DFT results

With r2SCAN meta-GGA, we obtain for RhPt2Zn4 (No. 139) a ⟨V_Bader⟩(Rh) of 17.4 Å^3, a ⟨V_Bader⟩(Pt) of 20.3 Å^3 and a ⟨V_Bader⟩(Zn) of 12.2 Å^3.
With r2SCAN meta-GGA, we obtain for SrSiO3 (P212121) a ⟨V_Bader⟩(Sr) of 17.6 Å^3, a ⟨V_Bader⟩(Si) of 2.8 Å^3 and a ⟨V_Bader⟩(O) of 16.9 Å^3.
With r²SCAN+rVV10, we obtain for C6H6AgClO4 (No. 63) a ⟨V_Bader⟩(Ag) of 19.3 Å^3, a ⟨V_Bader⟩(H) of 5.5 Å^3, a ⟨V_Bader⟩(C) of 9.8 Å^3, a ⟨V_Bader⟩(O) of 15.0 Å^3 and a ⟨V_Bader⟩(Cl) of 5.6 Å^3.
With r²SCAN+rVV10, we obtain for LiPb2SbSe4 (No. 74) a ⟨V_Bader⟩(Li) of 4.1 Å^3, a ⟨V_Bader⟩(Pb) of 25.0 Å^3, a ⟨V_Bader⟩(Sb) of 22.4 Å^3 and a ⟨V_Bader⟩(Se) of 32.3 Å^3.
Calculations on Sr3In2Sn2 (No. 12) with r2SCAN meta-GGA yield a ⟨V_Bader⟩(Sr) of 22.7 Å^3, a ⟨V_Bader⟩(In) of 37.1 Å^3 and a ⟨V_Bader⟩(Sn) of 48.4 Å^3.
With r2SCAN meta-GGA, we obtain for Ta4Nb5Rh (No. 123) a ⟨V_Bader⟩(Ta) of 18.4 Å^3, a ⟨V_Bader⟩(Nb) of 16.5 Å^3 and a ⟨V_Bader⟩(Rh) of 19.6 Å^3.
With r²SCAN+rVV10, we obtain for C6H6O2S (No. 14) a ⟨V_Bader⟩(C) of 9.7 Å^3, a ⟨V_Bader⟩(H) of 5.4 Å^3, a ⟨V_Bader⟩(O) of 14.8 Å^3 and a ⟨V_Bader⟩(S) of 30.5 Å^3.
With r2SCAN meta-GGA, we obtain for BiSc6O12 (No. 148) a ⟨V_Bader⟩(Bi) of 12.3 Å^3, a ⟨V_Bader⟩(Sc) of 8.5 Å^3 and a ⟨V_Bader⟩(O) of 13.4 Å^3.
With r2SCAN meta-GGA, we obtain for PrOs2 (P63/mmc) a ⟨V_Bader⟩(Pr) of 17.6 Å^3 and a ⟨V_Bader⟩(Os) of 19.7 Å^3.
Calculations on CsK2YbCr2O8 (Cm) with r²SCAN+U yield a ⟨V_Bader⟩(Cs) of 33.1 Å^3, a ⟨V_Bader⟩(K) of 19.1 Å^3, a ⟨V_Bader⟩(Yb) of 12.6 Å^3, a ⟨V_Bader⟩(Cr) of 7.6 Å^3 and a ⟨V_Bader⟩(O) of 16.8 Å^3.
With r²SCAN+rVV10, we obtain for 2H-NbTe2 a ⟨V_Bader⟩(Nb) of 16.0 Å^3 and a ⟨V_Bader⟩(Te) of 33.2 Å^3.
Calculations on Tl3Cd2F7 (I4/mmm) with r2SCAN meta-GGA yield a ⟨V_Bader⟩(Tl) of 29.2 Å^3, a ⟨V_Bader⟩(Cd) of 13.4 Å^3 and a ⟨V_Bader⟩(F) of 14.8 Å^3.
Calculations on Bi3PS3 (No. 11) with r²SCAN+rVV10 yield a ⟨V_Bader⟩(Bi) of 23.5 Å^3, a ⟨V_Bader⟩(P) of 25.7 Å^3 and a ⟨V_Bader⟩(S) of 29.5 Å^3.
Calculations on V8C3N2 (C2/m) with r2SCAN meta-GGA yield a ⟨V_Bader⟩(V) of 10.3 Å^3, a ⟨V_Bader⟩(C) of 10.4 Å^3 and a ⟨V_Bader⟩(N) of 9.6 Å^3.
With r2SCAN meta-GGA, we obtain for Mn2Hg5 (No. 127) a ⟨V_Bader⟩(Mn) of 13.7 Å^3 and a ⟨V_Bader⟩(Hg) of 23.8 Å^3.
Calculations on Ca2PdGe3 (Fmmm) with r2SCAN meta-GGA yield a ⟨V_Bader⟩(Ca) of 14.3 Å^3, a ⟨V_Bader⟩(Pd) of 26.3 Å^3 and a ⟨V_Bader⟩(Ge) of 25.7 Å^3.
With r2SCAN meta-GGA, we obtain for Hf3Zr2Ni2 (No. 12) a ⟨V_Bader⟩(Hf) of 18.9 Å^3, a ⟨V_Bader⟩(Zr) of 18.1 Å^3 and a ⟨V_Bader⟩(Ni) of 20.6 Å^3.
Calculations on C14H19IN2 (No. 2) with r²SCAN+rVV10 yield a ⟨V_Bader⟩(C) of 10.2 Å^3, a ⟨V_Bader⟩(H) of 6.4 Å^3, a ⟨V_Bader⟩(N) of 10.9 Å^3 and a ⟨V_Bader⟩(I) of 54.1 Å^3.
Calculations on SrAl2Po4 (No. 66) with r²SCAN+rVV10 yield a ⟨V_Bader⟩(Sr) of 22.2 Å^3, a ⟨V_Bader⟩(Al) of 10.1 Å^3 and a ⟨V_Bader⟩(Po) of 51.0 Å^3.
Calculations on YMoGe3 (P63/mmc) with r2SCAN meta-GGA yield a ⟨V_Bader⟩(Y) of 15.8 Å^3, a ⟨V_Bader⟩(Mo) of 16.4 Å^3 and a ⟨V_Bader⟩(Ge) of 20.8 Å^3.
With r2SCAN meta-GGA, we obtain for V2Ni3 (No. 63) a ⟨V_Bader⟩(V) of 9.9 Å^3 and a ⟨V_Bader⟩(Ni) of 12.6 Å^3.
Calculations on NiSnTeO6 (No. 163) with r²SCAN+U yield a ⟨V_Bader⟩(Ni) of 9.7 Å^3, a ⟨V_Bader⟩(Sn) of 9.9 Å^3, a ⟨V_Bader⟩(Te) of 8.5 Å^3 and a ⟨V_Bader⟩(O) of 12.5 Å^3.
Calculations on BiSb3Te6 (No. 166) with r²SCAN+rVV10 yield a ⟨V_Bader⟩(Bi) of 26.9 Å^3, a ⟨V_Bader⟩(Sb) of 25.9 Å^3 and a ⟨V_Bader⟩(Te) of 38.3 Å^3.
With r2SCAN meta-GGA, we obtain for Ba3Ag2Al7 (No. 166) a ⟨V_Bader⟩(Ba) of 26.2 Å^3, a ⟨V_Bader⟩(Ag) of 25.4 Å^3 and a ⟨V_Bader⟩(Al) of 22.1 Å^3.